First-principles data

r2SCAN+rVV10 run on a shorted capacitor of polar (Pca21) Hf0.5Zr0.5O2 (001) between N-ended VN(111) electrodes, 8 cation planes thick, ordered alloy, rock-salt VN strained to fit the film, abrupt single-domain model, polarization counted from cubic fluorite (remark: this method missed its lab check; an electrode reconstructed; sensitive to spin; includes any change in the interface's bonding) finished: electron barrier with polarization pointing away from the electrode minus that with it pointing toward the electrode = -1.04 eV, electron barrier for polarization away from the electrode minus that for polarization toward it, with the difference scaled to a thick film = -0.78 eV, effective charge-screening length l_eff = -0.063 Å
r2SCAN+rVV10//rev-vdW-DF2 run on SiClOH* → OH* + SiCl* on hex. MoSi2(10-11) (Si-term.) (remark: not checked against measurements) finished: reaction energy with each species adsorbed separately = -0.29 eV
ωB97X-D3(BJ) run on TiF4 + SiH2 → Ti(SiH2F)F3 (insertion, gas phase) finished: Ti Hirshfeld charge (product) = 0.66 e, Si Hirshfeld charge (product) = 0.31 e
ωB97M-V//ωB97X-D3(BJ) run on gas-phase dissociative electron attachment e⁻ + GeEtCl → GeEt⁻ + Cl (remark: not checked against measurements) finished: thermochemical threshold at 0 K = 3.42 eV